Relaxed structures from a DFT study of an O vacancy near the interface of monoclinic HfO2(001) on amorphous SiO2

They can include metastable forms and reference structures, such as a clean host or a free molecule. Learned potentials proposed many of the starting structures, and made any amorphous part.

A reaction's end (H2Hf50O177Si39), relaxed in HSE06:
268
Lattice="11.4649 0 0 0.1224 11.5557 0 0 0 26.6217" pbc="T T T"
O 10.728 1.659 0.059
O 0.568 4.053 0.086
O 2.85 8.614 0.073
O 7.928 8.821 0.096
O 1.159 6.722 0.186
O 6.145 4.121 0.306
O 0.569 9.306 0.501
O 7.417 0.33 0.612
O 9.667 5.275 0.589
Hf 5.654 11.45 0.7
O 5.446 7.033 0.791
Hf 9.988 9.014 0.932
Hf 3.534 6.79 0.959
Hf 7.755 4.51 1.229
Hf 9.148 0.813 1.347
Hf 0.887 2.276 1.287
H 2.842 2.535 1.277
Hf 4.764 3.248 1.49
Hf 2.408 10.108 1.526
Hf 0.149 5.607 1.605
Hf 6.831 8.005 1.685
O 1.246 0.344 1.758
O 8.367 2.714 1.764
O 3.641 4.934 1.816
O 5.891 9.761 1.887
O 10.637 7.37 1.994
O 10.154 10.723 2.34
O 5.509 1.478 2.393
O 7.764 6.194 2.461
O 0.952 3.831 2.605
O 3.315 8.408 2.559
O 10.863 1.792 2.718
O 8.639 8.702 2.705
O 3.903 11.023 2.696
O 6.369 4.051 2.832
O 1.716 6.332 2.804
O 8.195 0.593 3.248
O 10.366 5.157 3.266
O 1.273 9.777 3.264
O 3.737 2.978 3.448
O 5.93 7.631 3.516
Hf 0.235 0.037 3.631
Hf 7.184 2.306 3.689
Hf 2.653 4.675 3.742
Hf 9.517 7.003 3.707
Hf 4.861 9.391 3.723
Hf 4.006 1.082 4.047
Hf 1.796 7.973 4.127
Hf 8.691 10.334 4.075
Hf 10.891 3.384 4.174
Hf 6.35 5.729 4.189
O 1.961 0.856 4.375
O 6.681 10.079 4.446
O 8.885 3.067 4.503
O 4.355 5.495 4.481
O 11.253 7.6 4.554
O 5.91 1.344 5.046
O 10.567 10.589 5.016
O 1.342 3.664 5.139
O 8.249 5.965 5.123
O 3.669 8.292 5.155
O 11.179 1.491 5.326
O 4.396 10.759 5.317
O 6.629 3.813 5.387
O 2.09 6.106 5.412
O 8.979 8.419 5.367
O 1.387 8.993 5.919
O 8.308 11.331 5.907
O 3.632 1.988 5.97
O 10.525 4.399 5.974
O 5.993 6.616 6.071
Hf 1.621 1.763 6.289
Hf 8.505 4.084 6.348
Hf 10.879 8.643 6.337
Hf 6.311 10.994 6.284
Hf 3.962 6.394 6.378
Hf 9.928 0.446 6.7
Hf 5.345 2.778 6.721
Hf 3.131 9.684 6.74
Hf 0.801 5.087 6.803
Hf 7.733 7.381 6.796
O 2.132 11.453 7.02
O 8.988 2.258 7.127
O 4.368 4.55 7.122
O 6.744 9.157 7.1
O 11.333 6.878 7.232
O 10.897 10.304 7.628
O 6.235 1.072 7.66
O 1.679 3.37 7.729
O 8.595 5.68 7.771
O 4.027 7.988 7.766
O 0.124 1.314 7.945
O 4.805 10.548 7.915
O 7.046 3.65 7.991
O 2.472 5.943 8.04
O 9.38 8.215 8.038
O 8.846 0.101 8.509
O 2.036 9.325 8.507
O 4.335 2.474 8.563
O 11.185 4.729 8.626
O 6.696 7.064 8.685
Hf 7.93 1.892 8.898
Hf 5.689 8.831 8.934
Hf 1.106 11.132 8.867
Hf 3.344 4.229 8.977
Hf 10.25 6.53 9.073
Hf 4.725 0.62 9.28
Hf 0.183 2.911 9.379
Hf 7.123 5.23 9.436
Hf 9.395 9.859 9.354
Hf 2.508 7.575 9.455
O 2.723 0.295 9.644
O 7.412 9.554 9.733
O 9.658 2.455 9.865
O 5.116 4.929 9.854
O 0.548 7.12 9.922
O 11.272 10.156 10.189
O 6.61 0.86 10.251
O 2.045 3.199 10.314
O 8.985 5.382 10.388
O 4.446 7.76 10.39
O 7.353 3.308 10.528
O 5.155 10.248 10.504
O 0.486 1.01 10.55
O 2.853 5.617 10.639
O 9.715 7.912 10.745
O 4.338 1.623 11.072
O 2.124 8.835 11.112
O 8.989 10.965 11.137
O 11.272 3.882 11.258
Hf 2.342 1.226 11.524
O 6.737 6.136 11.522
Hf 9.233 3.637 11.582
Hf 4.73 5.94 11.626
Hf 7.08 10.47 11.604
Hf 0.129 8.244 11.721
Hf 6.148 2.211 11.791
Hf 10.779 11.542 11.831
Hf 3.871 9.473 11.892
Hf 1.571 4.603 12.04
O 3.023 11.142 12.324
Hf 8.423 7.044 12.412
O 7.543 8.776 12.39
O 5.027 3.871 12.48
O 1.476 6.867 12.577
O 11.035 9.839 12.698
O 9.652 1.656 12.792
O 7.219 0.679 12.873
O 2.562 2.9 12.854
O 7.632 3.077 13.038
O 4.017 7.713 12.996
O 9.36 4.954 13.08
O 5.456 10.521 13.082
O 0.702 0.65 13.166
O 10.496 7.074 13.212
O 3.306 5.394 13.273
Si 4.019 3.128 13.544
O 4.803 1.62 13.6
Si 8.265 1.709 13.64
Si 2.733 6.883 13.592
O 0.483 4.781 13.662
Si 10.591 5.571 13.953
Si 5.038 0.068 14.23
O 1.609 9.812 14.274
O 8.063 6.918 14.386
Si 0.825 11.268 14.473
O 10.78 10.991 15.046
O 3.936 3.545 15.057
O 2.317 7.399 15.068
O 3.914 11.104 15.071
O 8.211 1.677 15.261
O 6.151 0.238 15.374
O 10.385 5.321 15.546
Si 1.632 8.791 15.545
O 8.976 9.071 15.578
O 1.492 0.38 15.743
Si 8.234 7.63 15.804
O 0.092 8.641 15.991
Si 10.36 9.753 16.015
Si 6.907 1.369 16.227
Si 2.902 11.124 16.312
O 6.014 2.717 16.447
Si 4.627 3.568 16.503
O 6.787 7.819 16.478
O 2.496 9.584 16.673
O 4.805 5.131 16.84
O 9.052 6.854 16.998
Si 10.255 5.786 17.089
O 3.534 2.94 17.499
O 10.227 10.332 17.496
O 3.404 0.306 17.592
O 0.182 6.465 17.551
O 7.23 0.743 17.677
O 4.582 7.669 17.712
Si 6.091 8.279 17.842
O 6.318 9.867 17.915
Si 4.212 6.11 17.99
O 2.635 5.928 18.18
O 9.991 4.65 18.262
Si 3.083 1.684 18.388
O 1.51 1.717 18.718
Si 7.046 11.07 18.714
Si 1.197 6.303 18.788
Si 10.065 10.571 19.067
O 6.654 7.664 19.249
O 4.979 5.635 19.327
O 10.754 0.35 19.447
O 8.475 10.68 19.38
O 1.306 7.671 19.614
O 3.994 1.74 19.705
Si 10.679 4.344 19.735
O 0.617 5.153 19.764
Si 0.391 1.444 19.86
O 10.729 9.346 19.891
O 5.982 11.423 19.865
O 11.011 2.799 20.024
Si 6.14 6.409 20.128
O 7.373 5.427 20.415
O 1.795 10.078 20.392
Si 0.702 8.875 20.471
Si 4.824 0.774 20.691
O 9.758 4.788 20.997
O 1.195 0.947 21.197
Si 2.207 11.167 21.528
O 3.805 11.472 21.486
O 5.793 1.667 21.607
Si 8.3 4.954 21.649
O 5.461 6.793 21.56
O 5.176 4.154 22.016
O 0.504 8.445 22.024
O 7.692 3.546 22.243
Si 6.183 2.963 22.462
Si 5.002 5.652 22.611
O 8.268 6.112 22.812
O 1.772 10.496 22.948
O 3.508 5.802 23.132
Si 0.708 9.319 23.371
O 5.955 5.721 23.92
O 10.741 9.879 23.854
O 5.93 2.482 23.999
Si 7.328 6.52 24.09
O 9.877 0.744 24.323
O 6.999 8.076 24.329
O 3.512 1.219 24.409
O 11.463 2.815 24.446
O 1.562 4.866 24.36
O 8.2 10.303 24.419
Si 3.118 5.159 24.572
O 1.26 8.407 24.586
Si 9.702 10.749 24.722
O 10.54 5.264 24.789
Si 4.615 2.343 24.917
O 3.839 3.744 24.922
O 0.958 0.395 25.067
Si 11.118 1.397 25.1
Si 0.301 4.264 25.092
Si 7.209 9.369 25.302
O 8.075 5.977 25.437
Si 2.475 0.723 25.555
O 3.477 6.138 25.749
Si 9.654 6.137 25.811
O 5.919 10.207 25.753
O 10.134 7.645 25.983
Si 1.346 8.207 26.179
H 2.131 2.009 26.267
O 9.893 10.713 26.34
O 4.931 1.837 26.442
O 3.3 11.265 26.587
